rev-vdW-DF2 gives SiH<sub>4</sub>* dissociation to SiH<sub>3</sub>* and H* on CH<sub>3</sub>CH(CH<sub>3</sub>)O-precovered (4.4 nm⁻²), Si-terminated C54-TiSi<sub>2</sub>(111) (1.36 nm² cell) (remark: the layer has a lower arrangement that the search missed; the surface itself rearranges; counts from the reactant's rearranged layer; the top may be too high, as its layer is in a higher form than the reactant's; the search may have missed a lower arrangement of the layer) a length of the breaking Si-H bond in the transition state of 2.34 Å, an absolute value of the transition-state imaginary frequency, frozen slab of 494 cm-1, a Bader charge on the adsorbate in the transition state (net) of -1.07 e and a zero-point energy correction to the forward activation energy of -0.08 eV. rev-vdW-DF2 predicts that the elementary step SiH<sub>3</sub>Cl* → SiH<sub>2</sub>Cl* + H* on NiSi(111) (Ni/Si termination, Si precoverage 2.6 nm⁻²) (1.16 nm² cell) has a length of the breaking Si-H bond in the transition state of 1.68 Å, an absolute value of the transition-state imaginary frequency, frozen slab of 95 cm-1, a Bader charge on the adsorbate in the transition state (net) of -0.06 e and a zero-point energy correction to the forward activation energy of -0.03 eV. rev-vdW-DF2 predicts that the surface reaction SiHCl_ads → SiCl_ads + H_ads on single-crystal Mo(110) has a length of the breaking Si-H bond in the transition state of 2.08 Å, an absolute value of the transition-state imaginary frequency, frozen slab of 430 cm-1, a Bader charge on the adsorbate in the transition state (net) of -0.51 e and a zero-point energy correction to the forward activation energy of -0.05 eV. rev-vdW-DF2 predicts that bond scission in SiH<sub>2</sub>Cl<sub>2</sub>* yielding SiHCl<sub>2</sub>* + H* on Si-terminated CoSi<sub>2</sub>(111) after adsorption of an additional 16.1 Si atoms nm⁻² (1.12 nm² cell) has a length of the breaking Si-H bond in the transition state of 1.76 Å, an absolute value of the transition-state imaginary frequency, frozen slab of 397 cm-1, a Bader charge on the adsorbate in the transition state (net) of -0.35 e and a zero-point energy correction to the forward activation energy of -0.11 eV. rev-vdW-DF2 predicts that SiH<sub>3</sub>Cl* → SiH<sub>2</sub>Cl* + H* on F-precovered, Si-terminated tetragonal MoSi<sub>2</sub>(112) (14.5 F/nm²) (1.24 nm² cell) (remark: the layer has a lower arrangement that the search missed; the surface itself rearranges; the layer rearranges into a higher form than its reference, and a lower one may exist; may include a further rebuilding of the surface) has a length of the breaking Si-H bond in the transition state of 2.00 Å, an absolute value of the transition-state imaginary frequency, frozen slab of 824 cm-1, a Bader charge on the adsorbate in the transition state (net) of -0.16 e and a zero-point energy correction to the forward activation energy of -0.05 eV. rev-vdW-DF2 gives the elementary step SiHN(CH<sub>3</sub>)<sub>2</sub>* + * → SiN(CH<sub>3</sub>)<sub>2</sub>* + H* on TaSi<sub>2</sub>(10-12) with Si termination a length of the breaking Si-H bond in the transition state of 1.97 Å, an absolute value of the transition-state imaginary frequency, frozen slab of 253 cm-1, a Bader charge on the adsorbate in the transition state (net) of -0.30 e and a zero-point energy correction to the forward activation energy of -0.09 eV. rev-vdW-DF2 gives Si<sub>2</sub>H<sub>6</sub>(a) + I(a) → SiH<sub>3</sub>SiH<sub>2</sub>(a) + HI(a) on Mo<sub>3</sub>Si(110) (Si-terminated) a length of the breaking Si-H bond in the transition state of 4.22 Å, a r(H···I) of the newly forming bond in the transition structure of 1.64 Å, an absolute value of the transition-state imaginary frequency, frozen slab of 113 cm-1, a Bader charge on the adsorbate in the transition state (net) of -0.23 e and a zero-point energy correction to the forward activation energy of -0.07 eV. rev-vdW-DF2 predicts that Si<sub>3</sub>H<sub>8</sub>_ad → SiH<sub>3</sub>SiH<sub>2</sub>SiH<sub>2</sub>_ad + H_ad on δ-Ni<sub>2</sub>Si (100) (Ni-terminated, axes b < a < c) (remark: the barrier may be too low, as DFT didn't follow the whole path; it probably has a faster way to split) has a length of the breaking Si-H bond in the transition state of 2.10 Å, an absolute value of the transition-state imaginary frequency, frozen slab of 395 cm-1, a Bader charge on the adsorbate in the transition state (net) of 0.20 e and a zero-point energy correction to the forward activation energy of -0.04 eV. rev-vdW-DF2 gives SiH<sub>2</sub>Cl<sub>2</sub>* → SiHCl<sub>2</sub>* + H* on the Si-terminated tetragonal WSi<sub>2</sub>(112) surface a length of the breaking Si-H bond in the transition state of 1.57 Å, an absolute value of the transition-state imaginary frequency, frozen slab of 99 cm-1, a Bader charge on the adsorbate in the transition state (net) of -0.22 e and a zero-point energy correction to the forward activation energy of -0.09 eV. rev-vdW-DF2 gives the Si<sub>3</sub>H<sub>8</sub> + Cl → SiH<sub>3</sub>SiH<sub>2</sub>SiH<sub>2</sub> + HCl reaction with all species adsorbed on Co/Si-terminated CoSi(100) a length of the breaking Si-H bond in the transition state of 2.75 Å, a r(H···Cl) of the newly forming bond in the transition structure of 1.54 Å, an absolute value of the transition-state imaginary frequency, frozen slab of 745 cm-1, a Bader charge on the adsorbate in the transition state (net) of -0.08 e and a zero-point energy correction to the forward activation energy of -0.10 eV. rev-vdW-DF2 gives the reaction SiHBr3* → SiBr3* + H* on Si-terminated TiSi(210) (axes b < c < a) (remark: it probably has a faster way to split) a length of the breaking Si-H bond in the transition state of 1.78 Å, an absolute value of the transition-state imaginary frequency, frozen slab of 40 cm-1, a Bader charge on the adsorbate in the transition state (net) of -0.95 e and a zero-point energy correction to the forward activation energy of -0.04 eV. rev-vdW-DF2 gives the reaction SiHCl2* → SiCl2* + H* on Si-terminated NbSi2(10-12) a length of the breaking Si-H bond in the transition state of 2.16 Å, an absolute value of the transition-state imaginary frequency, frozen slab of 717 cm-1, a Bader charge on the adsorbate in the transition state (net) of -0.69 e and a zero-point energy correction to the forward activation energy of -0.09 eV. rev-vdW-DF2 gives the reaction SiHF* → SiF* + H* on Si-terminated NiSi2(111) a length of the breaking Si-H bond in the transition state of 1.94 Å, an absolute value of the transition-state imaginary frequency, frozen slab of 692 cm-1, a Bader charge on the adsorbate in the transition state (net) of -0.22 e and a zero-point energy correction to the forward activation energy of -0.10 eV.